Simulation summary

ZnAl2O4 spinel (Fd-3m), +1% uniaxial strain along [110] by DFT-HSE06 -> CBM effective mass 0.36 m₀
BaSe₂S (P4̄2₁m) by M06-SX -> calculated VBM–CBM gap 2.3 eV
C₆H₁₆ClIN₂Zn (C2/c) by r²SCAN+D3(BJ) -> lowest zone-center optical phonon frequency (negative if imaginary) 19.20 cm⁻¹
Ti₃ZrC₃ (Cmcm) by revTPSS (remark: doubtful: it includes the strain energy of another functional's geometry) -> formation energy per atom -0.9 eV atom⁻¹
Cd₂AlBiO₆ (R3), lattice fixed to that of Cd₂GaBiO₆ by QSGW -> calculated minimum direct band gap 2.413 eV
TlCdCrF6 (P312) by DFT-HSE06 (remark: doubtful: it includes the strain energy of another functional's geometry) -> formation energy per atom -2.6 eV atom⁻¹
n-butane (C₄H₁₀), under biaxial strain of -3.6% in the (001) plane, other dimensions fixed by rVV10 -> calculated VBM–CBM gap 7.0 eV
HgCl2 (Pnma), +1.5% biaxial strain in the (100) plane by HLE17 -> calculated minimum direct band gap 3.610 eV [expt.: unstrained HgCl2 (Pnma): band gap 4.4 eV]
CsRbLiSb (P2₁/m) by DFT-HSE06 -> calculated minimum direct band gap 1.654 eV
Ruddlesden-Popper Sr₂SnO₄ (I4/mmm), -2% uniaxial strain parallel to [110] by DFT-HSE06 -> a-axis length 4.032 Å, c 12.67 Å, mass density 5.772 g/cm³, average nearest-neighbor distance 2.143 Å, shortest Sn–X distance (X in the first shell) 2.016 Å, longest center-to-vertex distance in the Sn coordination polyhedron 2.065 Å [expt.: unstrained Sr2SnO4 (K2NiF4 type, I4/mmm): a = 4.052, c = 12.58 Å]
Co₂BiAsS₂ (P2₁) by DFT-PBEsol (remark: doubtful: the gap is so narrow that the bands may be inverted) -> CBM effective mass 2.37 m₀
infinite-layer GdNiO₂, at 12 GPa by PET-OMat-S (machine-learned potential) -> volume 11 Å3/atom